Computed values

isolated Zr adatom on Al(110)
functional: RPBE
remark: the same calculation in r2SCAN+rVV10 missed its lab check on barriers; the adatom is metastable, as it's lower once it enters or rearranges the surface
hopping diffusion barrier in the second easiest direction: 1.857 eV
barrier for exchange with a surface atom: 0.089 eV

N adatom on clean anatase-TiO₂(101), single-adatom limit
functional: r²SCAN+rVV10
remark: this method missed its lab check on barriers; it may desorb before it hops
hopping diffusion barrier in the second easiest direction: 2.641 eV

isolated Ti adatom on Ag(110)
functional: GGA-PBEsol
remark: the same calculation in r2SCAN+rVV10 missed its lab check on barriers; the adatom is metastable, as it's lower once it enters or rearranges the surface
hopping diffusion barrier in the second easiest direction: 1.564 eV
barrier for exchange with a surface atom: 0.217 eV

isolated Al adatom on Ru(10-10)
functional: GGA-PBEsol
remark: the same calculation in r2SCAN+rVV10 missed its lab check on barriers
hopping diffusion barrier in the second easiest direction: 1.091 eV

single palladium adatom on the clean (001) face of tetragonal W₂N isostructural with β-Mo₂N
functional: rev-vdW-DF2
remark: the same calculation in r2SCAN+rVV10 missed its lab check on barriers; the surface is metastable, as it has a lower form
hopping diffusion barrier in the second easiest direction: 1.435 eV